Calculated properties

According to r²SCAN+rVV10, Rb$_2$Cu$_2$NpTe$_4$ (C2/m) has a density of states effective mass for electrons of 4.5 mₑ, a N$_c$ at 300 K of 2.4e+20 per cm³, an energy separation to the next conduction band of the same spin of 0.04 eV, a hole effective mass of 0.98 mₑ, a hole density-of-states effective mass of 3.6 mₑ and an effective density of states at the valence band edge at 300 K of 1.7e+20 per cm³.
According to r²SCAN+U, Ta3Mo(PO4)6 (R3) has a stiffness matrix element C$_{11}$ of 132 GPa, a stiffness matrix element C$_{12}$ of 26.8 GPa, a stiffness matrix element C$_{13}$ of 47.3 GPa, a stiffness matrix element C$_{33}$ of 72.6 GPa, a stiffness matrix element C$_{44}$ of 56.9 GPa and a stiffness matrix element C$_{14}$ of -14.0 GPa.
At the r²SCAN+rVV10 shifted to the HSE06 gap level, RbTlCaBr$_4$ (I4mm) shows a static refractive index n(0) of 1.79, a high-frequency dielectric constant ε$_∞$ of 3.20, a refractive index n (λ = 589 nm) of 1.83, a long-wavelength Δn of 0.045, a birefringence at a wavelength of 589 nm of 0.049 and a constringence of 25.
According to DFT (r2SCAN), LiZrPd (P4/nmm) has a heat of formation of -0.47 eV atom⁻¹.
According to r²SCAN+U, NpKCsCl6 (No. 163) has a theoretical band-gap energy of 2.41 eV.
According to DFT (r2SCAN), Y$_5$CuAl$_4$ (P4/mmm) has a minimum Y–Cu interatomic distance of 3.03 angstrom and a minimum Y–Al interatomic distance of 3.11 angstrom.
According to DFT (r2SCAN), Zr$_9$Ir$_7$In$_{14}$ (Fm-3m) has a mean atomic volume of 20.9 Å³/atom.
According to DFT (r2SCAN), Sr7Pt3 (Pnma) has a stiffness matrix element C$_{44}$ of 6.0 GPa, a stiffness matrix element C$_{55}$ of 20.9 GPa and a stiffness matrix element C$_{66}$ of 17.8 GPa.
According to r²SCAN+rVV10, FrCeTe$_2$ (R-3m) has a centroid of the occupied Te 5p PDOS (E$_{VBM}$ = 0) of -1.97 eV.
According to hybrid DFT (HSE06), MgCoCm$_2$O$_6$ (P2$_1$/c) has a magnitude of the largest Cm magnetic moment within an atomic sphere of 6.43 Bohr magnetons and a max. abs. magnetic moment per Co atom (within atomic spheres) of 1.02 Bohr magnetons.
At the r²SCAN+rVV10 level, C$_{11}$H$_6$ClN$_4$O$_3$Re (P-1) shows an occupation n_2p per N atom of 3.3, a centroid of the occupied N 2p PDOS (E$_{VBM}$ = 0) of -5.01 eV, an occupation n_1s per H atom of 0.6, a centroid of the occupied H 1s PDOS (E$_{VBM}$ = 0) of -6.56 eV, an occupation n_3p per Cl atom of 5.6 and a centroid of the occupied Cl 3p PDOS (E$_{VBM}$ = 0) of -1.75 eV.
At the r²SCAN+rVV10 level, SeAtBr (P1) shows a theoretical minimum direct band gap of 0.99 eV, a bandgap calculated with spin–orbit coupling (SOC) of 0.92 eV and a theoretical minimum vertical band gap in the presence of SOC of 0.99 eV.